Simulation summary

Q: What does r²SCAN+rVV10 give for As3Se2 [R-3m, #166]?
A: The cell volume per atom is 22.4 A^3/atom.

Task: estimate the r²SCAN result for CsLiUF8 [I-4, #82].
Answer: cell volume per atom 17.8 A^3/atom